ZnTe:P (N_P = 10^19.1 cm⁻³, T$_{growth}$ = 1000 °C, anion share = 0.2); VASP (PBEsol with hybrid band edges) (remark: in holes, at the solubility limit); log10 of the doping limit per cm³: 19.37
CuInSe$_{2}$ (dopant: Zn, doping density: 10^20.3/cm³, growth: 950 °C at anion share 0.8 and Cu share 1); HSE with 33% exact exchange (remark: in holes, at the solubility limit); log10 of the doping limit per cm³: 20.08
GaSe:Zn (N_Zn = 10^17.6 cm⁻³, T$_{growth}$ = 900 °C, anion share = 0.9); our DFT code (r2SCAN) (remark: in holes, at the solubility limit); log10 of the doping limit per cm³: 17.76
aluminum-doped germanium with a dopant concentration of 10^19.75 cm⁻³, grown at 675 °C under a hydrogen partial pressure of 10^−1.5 bar and subsequently annealed at 675 °C; HSE (25% exact exchange in Si, 33% in Ge) defect energies with mass action (remark: in holes, at the solubility limit); log10 of the doping limit per cm³: 20.43
SnSe:Na (N_Na = 10^20.1 cm⁻³, T$_{growth}$ = 500 °C, anion share = 1); VASP (PBEsol with hybrid band edges) (remark: in holes, at the solubility limit); log10 of the doping limit per cm³: 20.05
WSe2, doped with 10^20.6 cm⁻³ Nb, grown at 1100 °C with anion share 0.65; VASP (PBEsol with hybrid band edges) (remark: in holes, at the solubility limit); log10 of the doping limit per cm³: 20.86
aluminum-doped 4H-SiC with a doping concentration of 10^20.2 cm⁻³, annealed at 1200 °C after growth at 2200 °C, an anion share of 1 and a hydrogen pressure of 10^−1 bar; HSE06 defect energies in mass action (remark: hydrogen from H2 or its compound with the anion, whichever gives it the lower chemical potential; in holes, at the solubility limit); log10 of the doping limit per cm³: 19.38
10^19.9 cm⁻³ Ga-doped germanium grown at a temperature of 900 °C; HSE (25% exact exchange in Si, 33% in Ge) defect energies with mass action (remark: in holes, at the solubility limit); log10 of the doping limit per cm³: 20.72
tantalum-doped WS$_{2}$ containing 20 mol% MoS$_{2}$, with a dopant concentration of 10^20.56 cm⁻³, after growth in 10^−4 bar of hydrogen at 1100 °C and anion share 0.6 followed by annealing at 675 °C; our DFT code (r2SCAN) (remark: hydrogen from H2 or its compound with the anion, whichever gives it the lower chemical potential; in holes, at the solubility limit); log10 of the doping limit per cm³: 20.83
10^19.71 cm⁻³ B-doped silicon grown at a temperature of 1200 °C; our DFT code (r2SCAN) (remark: in holes, at the solubility limit); log10 of the doping limit per cm³: 20.15
Cu2O, doped with 10^15 cm⁻³ Mg, grown at 650 °C with anion share 0; VASP (PBEsol) (remark: in holes, at the solubility limit); log10 of the doping limit per cm³: 19.69
GaAs with 40% GaP, doped with 10^17.9 cm⁻³ Be and 10^20.5 cm⁻³ Sb, grown at 1000 °C with anion share 0.5; HSE (33% exact exchange) defect energies in mass action (remark: in holes, at the solubility limit); log10 of the doping limit per cm³: 19.86
BP:Be (N_Be = 10^19.6 cm⁻³, T$_{growth}$ = 1100 °C, anion share = 0); HSE (25% exact exchange, 33% in cubic BN) defect energies in mass action (remark: in holes, at the solubility limit); log10 of the doping limit per cm³: 18.67
WS$_{2}$:Nb (N_Nb = 10^20.3 cm⁻³, T$_{growth}$ = 1100 °C, anion share = 0.76); HSE06 defect energies with mass action (remark: in holes, at the solubility limit); log10 of the doping limit per cm³: 20.63
WS2 with 50% WSe2, doped with 10^19.6 cm⁻³ Nb, grown at 1050 °C with anion share 0.7; VASP (PBEsol with hybrid band edges) (remark: in holes, at the solubility limit); log10 of the doping limit per cm³: 20.62
beryllium-doped GaP containing 38 mol% GaAs, with a dopant concentration of 10^17.6 cm⁻³, after growth in 10^−1 bar of hydrogen at 720 °C and anion share 1 followed by annealing at 550 °C; VASP (PBEsol) (remark: in holes, at the solubility limit); log10 of the doping limit per cm³: 19.66
SnS:Na (N_Na = 10^20.22 cm⁻³, T$_{growth}$ = 370 °C, anion share = 1); our DFT code (r2SCAN) (remark: in holes, at the solubility limit); log10 of the doping limit per cm³: 20.25
CdTe, doped with 10^19.5 cm⁻³ Cu and 10^19 cm⁻³ S, grown at 800 °C with anion share 1; HSE (33% exact exchange) defect energies in mass action (remark: in holes, at the solubility limit); log10 of the doping limit per cm³: 19.43
GaP:Be (N_Be = 10^17 cm⁻³, T$_{growth}$ = 1000 °C, anion share = 0.65); VASP (PBEsol with hybrid band edges) (remark: in holes, at the solubility limit); log10 of the doping limit per cm³: 19.28
AlGaN of 30% aluminum composition grown at 1200 °C and Δμ(N) = −1 eV with 10^19 silicon atoms per cm³; VASP (PBEsol, Makov-Payne) (remark: the most electrons that any dose of the donor gives); log10 of the doping limit per cm³: 20.46
GaAs:Be (N_Be = 10^18.8 cm⁻³, T$_{growth}$ = 400 °C, anion share = 0.6); VASP (PBEsol with hybrid band edges) (remark: in holes, at the solubility limit); log10 of the doping limit per cm³: 19.12
beryllium-doped GaAs containing 40 mol% GaP, with a dopant concentration of 10^18.25 cm⁻³, grown at 900 °C and anion share 0.4; HSE (33% exact exchange) defect energies in mass action (remark: in holes, at the solubility limit); log10 of the doping limit per cm³: 19.63
zinc-doped GaSe containing 50 mol% InSe, with a dopant concentration of 10^17.55 cm⁻³, grown at 650 °C and anion share 1; VASP (PBEsol) (remark: in holes, at the solubility limit); log10 of the doping limit per cm³: 17.23
diamond (C) synthesized at 830 °C with boron doping at a level of 10^17.4 cm⁻³; our DFT code (r2SCAN) (remark: in holes, at the solubility limit); log10 of the doping limit per cm³: 17.19